SevenNet-l3i5 (machine-learned potential) predicts that CGa$_2$O (P3m1, trigonal) has a formation energy per atom of -0.49 eV/atom.
PBEsol gives Hg$_2$Se$_3$TeZn$_2$ (Pm, monoclinic) a volumetric mass density of 6.912 g cm⁻³, a mean nearest-neighbour (NN) spacing of 2.545 angstrom, an a-axis length of 7.016 angstrom, a b-axis lattice constant of 4.213 angstrom, a c of 7.286 angstrom and a lattice angle β of the conventional cell of 90.01 degrees.
r²SCAN gives B2 CoFe (Pm$\bar{3}$m, cubic) a magnetization M of 2.42 Bohr magnetons per atom. In the lab, it shows a saturation moment per atom of 2.5 μB (0 K).
PBE predicts that lead iron tantalate (P4/mmm, tetragonal) (+2% isotropic strain within the (100) plane) has a c of 8.412 angstrom, a volumetric mass density of 9.204 g cm⁻³, a mean nearest-neighbour (NN) spacing of 2.135 angstrom, a minimum distance from O to its nearest neighbors of 1.970 angstrom, a longest center-to-vertex distance in the O coordination polyhedron of 2.191 angstrom and an out-of-plane strain ε$_⊥$ for the (100) orientation of -1.187 %.
r2SCAN+rVV10 gives h-BN (P63/mmc) (at 3 GPa) a ΔV/V of -5.760 %.
PBE predicts that CoPd (C2/m, monoclinic) (+0.5% isotropic strain within the (100) plane) has an average volume per atom of 13.4 Å^3/atom.
r2SCAN+rVV10 predicts that W3Al (Immm) (+3.6% uniaxial strain along [001]) has an average volume per atom of 15.7 Å^3/atom.
r²SCAN gives tungsten a DOS near E$_F$ (about ±0.2 eV) of 0.388 states/eV per atom, a mean carrier speed at the Fermi energy of 8.754 10⁵ m/s, a polycrystalline shear modulus in the Voigt-Reuss-Hill approximation of 159.8 GPa, a VRH Young's modulus of 413.1 GPa, a second-order elastic constant C$_{11}$ of 571.8 GPa and a second-order elastic constant C$_{12}$ of 211.9 GPa. Experimentally, it has a shear modulus of 160.6 GPa (293 K), a Young's modulus of 407 GPa (bcc, 298 K), a C11 of 501 GPa (cubic, single crystal, 293 K) and a C12 of 203 GPa (cubic, single crystal, 298 K).
PET-OMat-S (machine-learned potential) gives C$_3$Si$_5$ (P$\bar{4}$3m, cubic) (under biaxial strain of +3% in the (001) plane, other dimensions fixed) a lowest zone-center optical phonon frequency (negative if imaginary) of 252.1 cm-1.
RPBE gives AuCrTe$_2$ (P$\bar{3}$m1, trigonal) (remark: not the ground state) a magnetization M of 0.80 Bohr magnetons per atom.
PBE gives anatase TiO2 (I41/amd) an energy relative to the Pnma phase of -7.13 meV atom⁻¹.
GFN1-xTB (tight binding) predicts that AgCuHgI$_4$ (P222, orthorhombic) (-1% isotropic strain within the (001) plane) has a strain energy of 0.685 meV atom⁻¹ and a mean in-plane stress (negative in compression) of -0.305 GPa.
PBE+D3(BJ) gives CdO$_6$Sn$_5$ (Cm, monoclinic) (under uniaxial strain of +1.5% in the [100] direction) a longest center-to-vertex distance in the O coordination polyhedron of 2.334 angstrom and a strain averaged over the two transverse directions of -0.216 %.
PBEsol predicts that MoTi (Cmmm, orthorhombic) has a B$_0$ of 190 GPa.
PBE predicts that TaTe$_8$V (P422, tetragonal) (+1.2% isotropic strain within the (110) plane) has an a-axis length of 6.594 angstrom, a c of 6.989 angstrom, a volumetric mass density of 6.846 g cm⁻³, a mean nearest-neighbour (NN) spacing of 2.853 angstrom, a minimum distance from Te to its nearest neighbors of 2.849 angstrom and a longest center-to-vertex distance in the Te coordination polyhedron of 3.236 angstrom.
PBE+D3 gives BiNaSe$_2$ (R$\bar{3}$m, rhombohedral) an average volume per atom of 27.0 Å^3/atom.
HSEsol predicts that silver chromium disulfide (R3m, rhombohedral) (+1% isotropic strain within the (0001) plane) has a magnetization M of 0.75 Bohr magnetons per atom.
RPBE predicts that O$_7$ScSi$_2$Y (C2, monoclinic) (+1.6% isotropic strain within the (100) plane) has an electron band mass of 2.32 m₀.
r²SCAN gives Mo$_2$NbO$_8$V (Pmmm, orthorhombic) (remark: doubtful) an a-axis length of 2.798 angstrom, a b-axis lattice constant of 6.796 angstrom, a c of 6.875 angstrom, a volumetric mass density of 5.890 g cm⁻³, a mean nearest-neighbour (NN) spacing of 1.967 angstrom and a minimum distance from V to its nearest neighbors of 1.961 angstrom.
PBE+D3(BJ) predicts that W2Mo2Se3Te5 (Pm) (+1.5% biaxial strain in the (001) plane) has a DOS near E$_F$ (about ±0.4 eV) of 0.320 states/eV per atom, a strain energy of 5.709 meV atom⁻¹ and a mean in-plane stress (negative in compression) of 2.579 GPa.
HSE06@PBE predicts that HfSiC2 (P63mc) (+1% biaxial strain in the (0001) plane) has a computed VBM–CBM gap of 1.92 eV.
PET-MAD-S 1.6+D3(BJ) (machine-learned potential) gives Al$_3$As$_3$BiGa (R3m, rhombohedral) an average volume per atom of 24.6 Å^3/atom.
PBE+D2 predicts that Sc2Se2Te (R3m) (remark: doubtful: it includes the strain energy of another functional's geometry) has a formation energy per atom of -1.45 eV/atom.
LDA+SOC predicts that NaSb (P4/mmm, tetragonal) has a mean carrier speed at the Fermi energy of 10.78 10⁵ m/s.
LDA gives CuIr (P$\bar{6}$m2, hexagonal) (under uniaxial strain of -1.5% in the [1$\bar{1}$00] direction) a DOS near E$_F$ (about ±0.2 eV) of 1.174 states/eV per atom and a mean carrier speed at the Fermi energy of 3.085 10⁵ m/s.
PBE predicts that Cu$_2$MgO$_4$Si (P$\bar{3}$m1, trigonal) (at 6 GPa) has an average volume per atom of 10.5 Å^3/atom.
PBE gives an atomically thin sheet of hafnium disulfide an a-axis length of 3.651 angstrom, a mean nearest-neighbour (NN) spacing of 2.556 angstrom, a vertical distance between the top and bottom atoms of 2.890 angstrom, a minimum distance from Hf to its nearest neighbors of 2.556 angstrom and a longest center-to-vertex distance in the Hf coordination polyhedron of 2.556 angstrom.
SevenNet-0 (machine-learned potential) predicts that fluorite-type platinum dialuminide (Fm$\bar{3}$m, cubic) has a polycrystalline longitudinal sound velocity of 4.540 km/s, a shear sound speed (polycrystalline) of 1.880 km/s and a θ$_D$ from elastic constants of 243.8 K.
PET-MAD-S 1.6 (machine-learned potential) predicts that ordered Cu$_2$Sb$_{0.5}$As$_{0.5}$ (P4mm, tetragonal) has a second-order elastic constant C$_{44}$ of 10.19 GPa, a polycrystalline Poisson's ratio ν (Hill average) of 0.412, a polycrystalline longitudinal sound velocity of 3.987 km/s, a shear sound speed (polycrystalline) of 1.546 km/s and a θ$_D$ from elastic constants of 211.1 K.
GFN1-xTB (tight binding) gives NbS$_4$W (P$\bar{6}$m2, hexagonal) (+0.5% isotropic strain within the (0001) plane) a DOS near E$_F$ (about ±0.2 eV) of 0.751 states/eV per atom, a strain energy of 0.600 meV atom⁻¹ and a mean in-plane stress (negative in compression) of 0.950 GPa.
r²SCAN predicts that Hf$_3$Nb$_2$O$_{10}$ (I4/mmm, tetragonal) (-2.4% isotropic strain within the (001) plane) has an out-of-plane strain ε$_⊥$ for the (001) orientation of 1.336 %.
PBE+D3(BJ) gives S$_8$Se$_2$Sn$_3$V$_2$ (P3m1, trigonal) (-1.5% isotropic strain within the (0001) plane) a computed VBM–CBM gap of 0.00 eV.